With HSE, we obtain for F on O's site in HfSiO4 (I41/amd) (in its lowest form at each charge) (remark: not checked against measurements) a shift of the defect formation energy on -1.5% hydrostatic volume change, q = +1, Fermi level pinned at the valence band maximum of 26 meV, a shift of the defect formation energy on +1.5% hydrostatic volume change, q = +1, Fermi level pinned at the valence band maximum of -26 meV, a formation enthalpy change of the defect in charge state +1 with -2% equibiaxial strain in the (001) plane, Fermi energy at the valence-band edge of 34 meV, a formation enthalpy change of the defect in charge state +1 with +2% equibiaxial strain in the (001) plane, Fermi energy at the valence-band edge of -32 meV, an E_form(ε = -1%) − E_form(ε = 0), uniaxial σ ∥ [100], q = +1, E_F = E_V, lowest-energy orientation of -22 meV and an E_form(ε = +1%) − E_form(ε = 0), uniaxial σ ∥ [100], q = +1, E_F = E_V, lowest-energy orientation of -40 meV. With ωB97M(2)//PBE0-D3(BJ), we obtain for the gas-phase reaction SbH2(iPr) → SbH3 + propene (remark: not checked against measurements) an enthalpy of reaction at 298 K of 92.3 kJ/mol. With r²SCAN, we obtain for an O atom (of a hydroxyl; neighbours Ga at 1.93 Å (which has 5 O), Ga at 1.96 Å (5 O); H at 0.981 Å; 0.98 Å from the defect) at interstitial H (charge -1; as a hydroxyl; nearest metals Ga at 2.4 Å, Ga at 2.5 Å, Ga at 2.5 Å, Ga at 2.6 Å and Ga at 2.7 Å) in amorphous Ga2O3 (remark: such values missed their lab check; a learned potential made the glass; metals trap two of the electrons, and in HSE06 such forms are almost never as stable as charge +1; includes a lasting rearrangement of the glass) a ¹⁷O NMR quadrupolar coupling parameter C_Q of 4.53 MHz and a η_Q of 0.58. Calculations on the transition state of the gas-phase oxidative addition Rh(acac) + SiH2Cl2 → Rh(SiH2Cl)(acac)Cl (triplet path; acac: acetylacetonate) with ωB97X-D3(BJ) yield an absolute value of the imaginary frequency of 151 cm⁻¹, a length of the additional Rh-Cl bond between the two reactants of 3.10 Å, a Mayer bond order (MBO) of the additional Rh–Cl bond linking the reactants of 0.12, an overall charge on the first reactant's atoms by Hirshfeld (stockholder) partitioning of 0.18 e and a sum of atomic spin populations over the first reactant of 1.91. Calculations on the aqueous-phase Si-O bond-breaking reaction between the OH⁻ anion and Si(OCH3)2(CH2CH2CH3)-OCH3 (with 3 extra explicit water molecules and 1 M etchant, via an associative route) with r2SCAN-D4/SMD//B3LYP-D4 (remark: this method missed its lab check; the change with temperature is unreliable) yield a log10 k (Eyring, per bond, k in s⁻¹, 80 °C, 1 M etchant) of -0.3. Calculations on layered Sr-doped Pca2₁ ZrO2, Sr on 6.25% of cation sites filling adjacent cation planes ⊥ b in turn, with compensating vacancies on 3.12% of O sites (relaxed lattice, Zr30Sr2O62 simulation cell) with DFT-LDA (remark: not checked against measurements) yield an average high-frequency dielectric constant ε_∞ of 5.35. Calculations on an unsupported 8-cation-layer (110) slab cleaved from ferroelectric o-Hf0.5Zr0.5O2 (Pca21) (polar axis c, Hf and Zr in alternate planes, with 1 × (3 O replaced by 2 N) on each face per 37 Å² cell) with r2SCAN+rVV10 (remark: not checked against measurements) yield a ⟨d_bond⟩ in cation layer 7 from the higher-E_vac face of 2.143 Å and a ⟨d_bond⟩ in cation layer 8 from the higher-E_vac face of 2.050 Å. With ωB97M-V/C-PCM//B3LYP-D4, we obtain for aqueous-phase oxidation of SiHF2-H at the Si-H bond by the HO2⁻ anion (multistep oxidation in 1 M etchant with 3 extra explicit solvent waters) (remark: this method missed its lab check; probably too high, as this functional overestimates saddles with a long O-O bond) a ΔG‡ at 25 °C (maximum rise in G from the reactants or any prior minimum) of 87.8 kJ/mol and a log10 k (Eyring, per bond, k in s⁻¹, 25 °C, 1 M etchant) of -2.6. With RPBE, we obtain for Ir4/Rh(111) (prior to any reaction with the substrate) (remark: the same calculation in r2SCAN+rVV10 missed its lab check) an energy of the heaped or upright form less the flat-lying form of 0.50 eV. Calculations on the gas-phase dissociative ionization e⁻ + TiCl(OH) → Ti(OH) + Cl⁺ + 2 e⁻ with r2SCAN-D4//ωB97X-D3(BJ) (remark: not checked against measurements; a ground state's spin is unsure) yield an E_th (thermochemical, 0 K) of 18.21 eV. Calculations on the Br-loss channel forming SnBr2I⁻ in DEA to gaseous SnBr3I with PBE0-D3(BJ)//ωB97X-D3(BJ) (remark: not checked against measurements) yield an E_th (thermochemical, 0 K) of -0.99 eV. Calculations on interstitial Ti in Ta2N (P-31m) with r²SCAN yield a net Bader charge of titanium of 0.69 e, a magnetic moment on the Ti atom of 0.0 μ_B, a trace of the relaxation volume tensor of 21.1 Å3, a d_min(Ti-N) of 1.98 Å and a d_min(Ti-Ta) of 2.16 Å. Calculations on an aluminum interstitial in AlRh (Pm-3m, cubic) with GGA-PBEsol (remark: the same calculation in r2SCAN missed its lab check on diffusion in compounds; a lower path may exist) yield a migration energy barrier of 0.27 eV and an activation energy for diffusion (formation + migration), stoichiometric crystal at 300 °C of 8.07 eV. With RPBE, we obtain for the Al adatom on fcc Al(331) (in a larger cell of 135 sites, ideal cut) (remark: the same calculation in r2SCAN missed its lab check; a lower path may exist) an E_m⊥, migration barrier perpendicular to the [-110] direction of 0.72 eV. Calculations on the H2PO4⁻-assisted Si–O hydrolysis step in the aqueous etching of SiO2 (modeled by the Si(OSiH3)2(OH)-OSiH3 cluster) (with 3 extra explicit water molecules and 1 M etchant, via an associative route) with LC-ωPBE-D3(BJ)/SMD//B3LYP-D4 (remark: this method missed its lab check) yield a ΔG‡ at 25 °C (maximum rise in G from the reactants or any prior minimum) of 61.8 kJ/mol and a log10 k (Eyring, per bond, k in s⁻¹, 25 °C, 1 M etchant) of 2.0. Calculations on an O atom (bonded to 2 In and 2 Zn at 1.97 to 2.26 Å) in amorphous InGaZnO4 of low density (5.24 g/cm³) (defect-free, quenched sample 7) with HSE06 on r2SCAN geometries (remark: such values missed their lab check; a learned potential made the glass) yield a ¹⁷O NMR quadrupolar coupling parameter C_Q of -1.83 MHz.